Calculated properties

Within rev-vdW-DF2, the band of the bend of OH bonded to two Ir (2 modes per cell) at the reacting site before the step OH* → O* + H* (earlier: OH is adsorbed alone) on bare Ir(111) (1.0 nm² cell) (remark: such values missed their lab check in r2SCAN+rVV10) is found to have an intensity-weighted band centre (harmonic) of 728 1/cm.
Within r²SCAN on HSE06 geometries, vanadium on the Si site in sinoite (Si₂N₂O) (charge -2, spin 3/2, about C1 symmetry, nucleus: Si with 1 O at 1.64 Å and 3 N at 1.65 to 1.75 Å, 3.1 Å from the atom with the most spin) (remark: the isotropic part lacks core polarization) is found to have an isotropic hyperfine interaction with the ²⁹Si nucleus of -10.6 MHz and an anisotropic ²⁹Si hyperfine constant b (A∥ = a + 2b) of -0.57 MHz.
Within LC-ωPBE-D3(BJ)/SMD//B3LYP-D4, the aqueous cleavage of the Si-Ge bond of Si(OH)F2-GeH3 (a cluster model of SiGe) by OH⁻ (3 further explicit waters, etchant at 1 mol/L, associative path) (remark: this method missed its lab check) is found to have a ΔG of the reactant complex vs. separated reactants (25 °C) of -26.3 kJ mol⁻¹, a relative Gibbs free energy of TS1 (Si-O bond forming and 2 H transfers, 25 °C, separated reactants set to zero) of 21.4 kJ mol⁻¹, a Gibbs free energy of the first intermediate (adduct) relative to the separated reactants at 25 °C of -46.1 kJ mol⁻¹, a Gibbs energy of the Si–Ge cleavage transition state (TS2) at 25 °C measured from the reactants at infinite separation of 1.5 kJ mol⁻¹, a free energy of intermediate 2, with the bond cleaved and a new group on the centre, relative to the isolated reactants at 25 °C of -25.9 kJ mol⁻¹ and a relative Gibbs energy of the third transition state (hydrogen transfer, 25 °C, separated reactants = 0) of -25.9 kJ mol⁻¹.
A C atom (bonded to 4 C) of intact adsorbed dicobalt hexacarbonyl tert-butylacetylene on F-terminated m-HfO₂(1̄11) (18.3 F nm⁻²) (coverage 0.76 per nm²) was studied in r²SCAN+rVV10 (remark: the surface is metastable, as it has a lower form; a bond of the surface opens), where its C-C bond length (min) equals 1.50 Å, its maximum C–C bond length equals 1.54 Å and its height h above the top non-H atom of the adsorbate-free slab equals 4.4 Å.
Hf-site Na in amorphous Hf₄₁Si₁₁N₄₈ (mean over sites) was studied in RPBE on r²SCAN geometries (remark: not checked against measurements; a learned potential made the glass), where its substitutional formation energy referenced to bulk Na and bulk Hf equals 1.95 eV.
Within harmonic transition-state theory on RPBE//rev-vdW-DF2, the reaction SiH2I2* → SiHI2* + H* on Si-terminated TaSi2(10-12) precovered with 9.2 Cl per nm² (1.53 nm² cell) (remark: the surface itself rearranges; the layer rearranges into a lower form than its reference; it may split as it lands; the layer has a lower arrangement that the search missed; counts from the reactant's rearranged layer; the top may be too high, as its layer is in a higher form than the reactant's; may include a further rebuilding of the surface; the layer is metastable; the reactant is unbound in this method, so this means little) is found to have a decadic logarithm of the forward rate coefficient in s⁻¹ at 200 °C of -19.1, a decadic logarithm of the forward rate coefficient in s⁻¹ at 300 °C of -13.5 and a decadic logarithm of the forward rate coefficient in s⁻¹ at 400 °C of -9.6.
Within r²SCAN with a full core hole, an O atom (neighbours Ga at 1.85 Å (which has 4 O), In at 2.06 Å (5 O), In at 2.14 Å (5 O); 2.33 Å from the defect) at an O vacancy (charge +2; the missing O was bonded to 2 In and 1 Ga; nearest metals In at 2.5 Å, Ga at 2.6 Å, In at 2.6 Å, In at 3.2 Å and In at 3.5 Å) in amorphous 4:1:1 indium-gallium-zinc oxide (1 eV broadening, energy scale calibrated to ZnO's measured peak) (remark: such values missed their lab check; a learned potential made the glass) is found to have an onset energy of the oxygen K-edge NEXAFS spectrum at the 0.25 Mb level of 532.07 eV, an intensity-weighted mean energy of the O K-edge absorption (528–548 eV) of 538.42 eV, an O K-edge XAS peak position (1st of 3 peaks) of 533.7 eV, an O K-edge absorption peak energy (2nd of 3 peaks) of 538.6 eV and an O K-edge XANES peak position (peak 3 of 3) of 544.2 eV.
Within HSE06, La on Hf's site next to a vacancy of O in HfSiO4 (I41/amd) (charge +2, spin 1/2, about C1 symmetry) (remark: the defect's images may have set the spin's place) is found to have a net spin magnetization summed over all Hf sites of -0.02 electrons, a net spin magnetization summed over all La sites of 0.00 electrons, a net spin magnetization summed over all O sites of 1.03 electrons and a net spin magnetization summed over all Si sites of -0.01 electrons.
the reaction C6H6* → cyclo[CCHCHCHCHCH]* + H* on Si-terminated Mo5Si3(110) was studied in optB88-vdW//rev-vdW-DF2 (remark: not checked against measurements), where its reaction energy E_rxn, non-interacting separate adsorbates equals -0.43 eV.
Pt on the Al site in corundum (Al₂O₃) (charge +2, spin 1/2, about C1 symmetry, nucleus: Pt with 6 O at 1.90 to 1.98 Å, part of the defect and with the most spin) was studied in PBEsol on HSE06 geometries, where its atomic spin population (Voronoi partitioning) equals 0.308 electrons.
An O atom (bonded to 3 Ga and 1 Zn at 1.83 to 2.13 Å) in amorphous Ga-Zn-O with Ga:Zn = 5:1 (defect-free, quenched sample 6) was studied in LAK on r²SCAN geometries (remark: such values missed their lab check; a learned potential made the glass), where its ¹⁷O quadrupolar coupling constant C_Q equals -2.09 MHz.
Al on Ga's site next to Ge on Ga's site in wurtzite GaN (P63mc) (charge +1, atom: Al with 4 N at 1.88 to 1.94 Å, part of the defect) was studied in r2SCAN, where its ground-state Bader charge of Al equals 2.41 e.
Within rev-vdW-DF2, N₂O(ads) → N₂(ads) + O(ads) on Ru(0001) with 1.3 nm⁻² of preadsorbed 2,3-dimethylbutadiene (1.59 nm² cell, dmbd: 2,3-dimethylbutadiene) (remark: not checked against measurements) is found to have a reaction energy E_rxn, non-interacting separate adsorbates of -2.85 eV.
Within r2SCAN, a Ga atom (bonded to 4 O; 3.66 Å from the defect) at interstitial H (charge -1; as H on metal; nearest metals Ga at 1.6 Å, Zn at 1.8 Å, Ga at 2.9 Å, Ga at 3.2 Å and Zn at 3.2 Å) in amorphous Ga-Zn oxide (Ga:Zn = 2:1) (remark: not checked against measurements; a learned potential made the glass; usually not the lowest form at this charge; without the cell's charged background, about 0.2 eV higher per unit of positive charge; with the core hole its sign may differ) is found to have an initial-state Ga 1s core-level binding energy shift relative to the Ga average in the defect-free film of -0.37 eV and a Ga 1s binding energy shift without final-state effects, relative to the same atom in the absence of the defect of -0.13 eV.
One H2O molecule in a-SnO₂ (at one cell's lowest site, centred 1.99 Å from the nearest atom of the undisturbed glass, closest contact H to O 1.45 Å, at rest) was studied in r²SCAN+rVV10 (remark: a learned potential made the glass; for the intact gas, which may also react with the glass), where its Bader charge q_mol of the molecule equals -0.02 e, its bond length (maximum over the molecule's bonds) equals 1.024 Å, its maximum host-atom displacement equals 0.72 Å and its glass deformation energy E_def equals 1.05 eV.
Within r²SCAN molecular dynamics, the recoil ejection of H from the surface of initially bare Si(100), with buckled dimers (p(2×2)), then modified (added HF: 6.8 per nm²) (kick along the outward normal to the H atom, which has 1 H-Si bond to the surface and lies 1.88 Å below the highest atom, 1.18 nm² cell at 0 K, one trajectory after a recoil of 3.729 eV) is found to have a H height change z(2.13 fs) − z(0) of 0.53 Å, a H height change z(4.97 fs) − z(0) of 1.05 Å, a H height change z(9.29 fs) − z(0) of 1.55 Å, a H height change z(15.43 fs) − z(0) of 2.04 Å, a H height change z(23.41 fs) − z(0) of 2.51 Å and a H height change z(33.91 fs) − z(0) of 3.04 Å.
An O atom (bonded to 3 In and 1 Ga; 3.99 Å from the defect) at interstitial H (charge +1; as a hydroxyl; nearest metals Ga at 2.5 Å, In at 2.5 Å, Ga at 2.7 Å, In at 2.7 Å and Ga at 3.0 Å) in amorphous In-Ga oxide (In:Ga = 3:1) was studied in r2SCAN (remark: such values missed their lab check; a learned potential made the glass; includes a lasting rearrangement of the glass), where its ¹⁷O quadrupolar coupling constant C_Q equals 2.36 MHz and its electric-field-gradient (EFG) asymmetry η equals 0.47.
An O atom (bonded to 3 In; 3.22 Å from the defect) at an O vacancy with one H 4.6 Å away (charge +1; as H on metal; the missing O was bonded to 1 In and 3 Zn; the metals nearest to the vacant site are Zn at 1.9 Å, Zn at 2.3 Å, In at 2.6 Å, Zn at 2.9 Å and Ga at 3.2 Å) in melt-quenched amorphous InGaZnO₄ (quench rate 270 K/ps) was studied in HSE06 on r²SCAN geometries (remark: such values missed their lab check; a learned potential made the glass; includes a lasting rearrangement of the glass), where its ¹⁷O quadrupolar coupling constant C_Q equals 5.79 MHz.
Ga_Mg-doped MgZnO₂ (Pmc21) at 6.25% site fraction, 1.3×10²¹ Ga/cm³ (ordered alloy, periodic array of neutral dopants, at the undoped r2SCAN lattice, no spin-orbit coupling) was studied in LAK on r²SCAN geometries (remark: not checked against measurements), where its Fermi velocity relative to that of the undoped band, corrected for supercell zone folding equals 0.99, its band-unfolding weight on the Fermi surface equals 94 %, its relative Ga weight in the band's Fermi-surface states equals 4.7 % and its fraction of the band on the replaced host atom prior to doping, at the Fermi surface equals 0.6 %.
Within r2SCAN, Na on Cd's site at the Te core of the Frank partial of interstitial type in CdTe (F-43m) (Burgers vector 1/3⟨111⟩, line along ⟨110⟩, fault plane (111), lowest core structure found, one defect per 18.5 Å of line) is found to have a nearest-neighbour distance of Na in the bulk, charge state -1 of 2.95 Å and a q_Löwdin(Na), bulk, defect charge -1 of 0.60 e.
Within rev-vdW-DF2, Rh(acac)(CO)* → Rh(CO)* + acac* on Rh(100) (acac: acetylacetonate) (remark: this method puts whole depositions too far uphill) is found to have a reaction energy E_rxn, non-interacting separate adsorbates of 0.37 eV.
Within PBEsol on HSE06 geometries, F on the O site neighboring Zr on the Y site in cubic Y₂O₃ (charge -1, spin 1/2, on the Y site with 6 O at a mean 2.28 Å, about C1 symmetry, nucleus: Y with 6 O at 2.24 to 2.39 Å, 3.77 Å from the atom with the most spin) (remark: hardly checked against measurements for such a metal; the orbital term is left out, and may be large; the isotropic part lacks core polarization) is found to have an isotropic part of the ⁸⁹Y hyperfine tensor of -28.2 MHz and an A_dip(⁸⁹Y) (A∥ = A_iso + 2A_dip) of -2.81 MHz.
Within r²SCAN ΔSCF on r²SCAN+rVV10 geometries, a C atom (bonded to 3 H and C; one of 6 alike) of intact adsorbed W(NtBu)2(NMe2)2 on bare Cu(111) (coverage 0.67 per nm²) (remark: not checked against measurements; the hole is probably overscreened in this small cell; a charge-transfer final state, so the main line may lie higher) is found to have a core-level C 1s binding-energy shift (relative to C bonded to 3 H and C in gaseous W(NtBu)2(NMe2)2, after adding the adsorbate-free surface's work function) of 0.21 eV and a final-state (screening) part of the C 1s shift (relative to C bonded to 3 H and C in gaseous W(NtBu)2(NMe2)2, after adding the adsorbate-free surface's work function) of -1.39 eV.
Within PBEsol on HSE06 geometries, Hf on the Zr site neighboring the O self-interstitial in monoclinic ZrO₂ (charge +1, spin 1/2, about C1 symmetry, nucleus: Zr with 8 O at 2.10 to 2.30 Å, 2.19 Å from the atom with the most spin) (remark: this charge is never the stable one) is found to have an atomic spin population (Voronoi partitioning) of -0.010 electrons.